Compound	Symmetry	Case	Method	Remark	Result
Fe$_3$GaSi$_2$	P6/mmm	(0001) biaxial strain, ε$_∥$ = +1.6%, ε$_⊥$ = 0	HSE	-	average DOS within approximately ±0.4 eV of the Fermi level 0.294 states/eV per atom; maximum phonon frequency at Γ (simulation cell) 418.6 cm-1; largest atomic spin magnetic moment 2.694 μ_B; energy difference ΔE with respect to the unstrained lattice 7.066 meV per atom; average in-plane stress (σ$_{xx}$ + σ$_{yy}$)/2 (tensile > 0) 4.642 GPa
Ti$_3$MoS$_2$Se$_6$	Pmm2	-	rVV10	-	average DOS within approximately ±0.4 eV of the Fermi level 0.515 states/eV per atom; shear modulus (VRH average) 18.13 GPa; Hill-averaged Young's modulus 47.98 GPa; maximum phonon frequency at Γ (simulation cell) 359.5 cm-1; Hill-averaged Poisson ratio 0.323
Ca$_2$La$_2$Zn	Cmcm	-	HSE	-	average DOS within approximately ±0.4 eV of the Fermi level 0.916 states/eV per atom; maximum phonon frequency at Γ (simulation cell) 170.2 cm-1; Ca$_4$Zn–La$_4$Zn mixing energy (I4/mmm endmembers as reference) 44.46 meV per atom
V$_2$Pd$_5$Pt	I4/mmm	-	WC	-	average DOS within approximately ±0.4 eV of the Fermi level 1.044 states/eV per atom; spin polarization around the Fermi energy 73.00 %; largest atomic spin magnetic moment 1.329 μ_B
Sc$_3$Pt$_2$Ga	Immm	-	AM05	-	average DOS within approximately ±0.4 eV of the Fermi level 0.580 states/eV per atom
B2 PdCu	Pm-3m	-	r²SCAN	-	average DOS within approximately ±0.4 eV of the Fermi level 1.080 states/eV per atom
alpha-titanium tribromide	-	-	PBEsol+SOC	-	average DOS within approximately ±0.4 eV of the Fermi level 0.802 states/eV per atom; largest atomic spin magnetic moment 0.863 μ_B; maximum absolute m$_{orb}$ over all atomic sites 0.030 μ_B
TiNi$_6$P$_4$	P-6m2	-	r²SCAN-L	-	average DOS within approximately ±0.4 eV of the Fermi level 0.644 states/eV per atom
VNbO4	Cmm2	-	r²SCAN	doubtful: the run may have ended in a false, metastable or unconverged electronic or spin state	average DOS within approximately ±0.4 eV of the Fermi level 0.367 states/eV per atom; spin polarization around the Fermi energy 95.70 %
Ga$_3$Al$_4$P$_6$Bi	R3m	-	HSE	-	average DOS within approximately ±0.4 eV of the Fermi level 0.075 states/eV per atom
Ta$_3$Se	Pm-3n	-	r²SCAN	-	average DOS within approximately ±0.4 eV of the Fermi level 0.461 states/eV per atom
HfTa4NbC6	P3m1	-	optB86b-vdW	-	average DOS within approximately ±0.4 eV of the Fermi level 0.306 states/eV per atom